{"formula": "SbAsO4", "sg": "P21/m", "xc": "r²SCAN+D4", "calculated density [g cm⁻³]": 4.88, "ΔE vs. competing phases [meV atom⁻¹]": 26}
{"formula": "OsSbS", "sg": "P21/c", "lab value": "density 10.35 g/cm³ (arsenopyrite type, 298 K, X-ray density)", "xc": "r²SCAN+rVV10", "calculated density [g cm⁻³]": 10.30, "ΔE vs. competing phases [meV atom⁻¹]": -51, "atomisation energy per atom [eV atom⁻¹]": 5.17}
{"formula": "Os3IrGaSi3", "sg": "R3", "xc": "r²SCAN+rVV10", "calculated density [g cm⁻³]": 14.01, "atomisation energy per atom [eV atom⁻¹]": 6.71}
{"formula": "Mg2HfTi2CN4", "sg": "Immm", "xc": "r²SCAN", "calculated density [g cm⁻³]": 6.22, "ΔE vs. competing phases [meV atom⁻¹]": 93, "atomisation energy per atom [eV atom⁻¹]": 6.00, "density of states at the Fermi level [per eV per atom]": 0.06}
{"formula": "La3GdW6O23F", "sg": "P1", "xc": "r²SCAN", "calculated density [g cm⁻³]": 6.86, "ΔE vs. competing phases [meV atom⁻¹]": 58, "atomisation energy per atom [eV atom⁻¹]": 6.66}
{"formula": "AgAu2Al3O6", "sg": "C2/m", "xc": "r²SCAN", "calculated density [g cm⁻³]": 8.47, "ΔE vs. competing phases [meV atom⁻¹]": -3, "atomisation energy per atom [eV atom⁻¹]": 5.26}
{"formula": "Au3Ti8N6", "sg": "P63/mmc", "xc": "r²SCAN", "calculated density [g cm⁻³]": 8.78, "ΔE vs. competing phases [meV atom⁻¹]": 28, "atomisation energy per atom [eV atom⁻¹]": 5.99, "density of states at the Fermi level [per eV per atom]": 0.44}
{"formula": "Ag24(AsO4)7(PO4)", "sg": "P-4", "xc": "HSE06", "calculated density [g cm⁻³]": 6.12, "ΔE vs. competing phases [meV atom⁻¹]": 15}
{"formula": "ZrGeTe", "sg": "P4/nmm", "lab value": "density 7.51 g/cm³ (tetragonal, directly measured, not X-ray)", "xc": "r²SCAN+rVV10", "calculated density [g cm⁻³]": 7.07, "ΔE vs. competing phases [meV atom⁻¹]": -59, "atomisation energy per atom [eV atom⁻¹]": 5.10, "density of states at the Fermi level [per eV per atom]": 0.18}
{"formula": "Y2Fe3Si5", "sg": "P4/mnc", "xc": "r²SCAN", "calculated density [g cm⁻³]": 5.52, "ΔE vs. competing phases [meV atom⁻¹]": 6, "atomisation energy per atom [eV atom⁻¹]": 5.11, "density of states at the Fermi level [per eV per atom]": 0.26}
{"formula": "ScGaGe2", "sg": "Cmcm", "xc": "r²SCAN", "calculated density [g cm⁻³]": 5.82, "atomisation energy per atom [eV atom⁻¹]": 4.06, "density of states at the Fermi level [per eV per atom]": 0.395}
{"formula": "Zn21NiIn2Te24", "sg": "Pm", "xc": "r²SCAN", "calculated density [g cm⁻³]": 5.65, "ΔE vs. competing phases [meV atom⁻¹]": 31, "atomisation energy per atom [eV atom⁻¹]": 2.49}